{"formula": "TaN (tantalum nitride)", "sg": "#187", "case": "platinum at an interstitial site", "xc": "optB86b-vdW on r2SCAN geometries", "remark": "not checked against measurements; it pushes an atom of N off its site", "heat of solution of Pt from bulk platinum [eV]": 11.83}
{"formula": "second intermediate in the aqueous cleavage of the Si-Si bond of Si(OH)-Si at a corner of a ten-atom cage cut from silicon and capped with H, as on a (111) face (a cluster model of silicon) by NH2O⁻", "case": "3 further explicit waters, etchant at 1 mol/L, associative path; at this point: with the bond broken and a new group on the center", "xc": "ωB97M-V/SMD//B3LYP-D4", "Wiberg bond index of the Si–Si bond to the leaving group": 0.27, "IAO charge on the central Si atom [e]": 0.99, "leaving Si atom charge (IAO) [e]": -0.23}